| crystal | symmetry | functional | remark | result |
|---|---|---|---|---|
| KSbSeTe | R3m | PET-MAD-S 1.6 (machine-learned potential) | - | C44 18.42 GPa; Poisson's ratio ν_H in the Hill approximation 0.266; polycrystalline longitudinal sound velocity 3.273 km/s; shear sound speed (polycrystalline) 1.849 km/s; Debye characteristic temperature from elastic data 191.3 K |
| ZrMoSi | I4/mmm | AM05 | doubtful: it includes the strain energy of another functional's geometry | enthalpy of formation -0.7 eV atom⁻¹ |